| formula | space group | functional | net moment [μB/atom] |
|---|---|---|---|
| PbPdF6 | R-3 | DFT (PBE) | 0.25 |
| CaIn2Te4 | I-4 | r²SCAN+rVV10 | 0.00 |
| SrZnH4 | P21/m | DFT (PBEsol) | 0.00 |
| MgCo6B6 | Cmmm | DFT (r2SCAN) | 0.00 |
| KSbS2 | R-3m | r²SCAN+rVV10 | 0.00 |
| CuPt-type In0.5Ga0.5P | - | DFT (r2SCAN) | 0.00 |
| Li2Ti3O6 | P-1 | DFT (r2SCAN) | 0.00 |
| Ag3Cr2F12 | P-3 | r²SCAN+U | 0.53 |
| rock salt RbF | - | r²SCAN+U+rVV10 | 0.00 |
| CaCoSi2O6 | C2/c | PBE+U | 0.00 |
| CsFePdF6 | Imma | DFT (r2SCAN) | 0.33 |
| NaNi2F6 | Imm2 | r²SCAN+U | 0.33 |
| TlLaF6 | P4/mmm | optB86b-vdW | 0.00 |
| kyawthuite (BiSbO4) | - | r²SCAN+rVV10 | 0.00 |
| (C4H8S2)(Br2) | C2/m | r²SCAN+D4 | 0.00 |
| AgI2Cl | Cm | r²SCAN+rVV10 | 0.00 |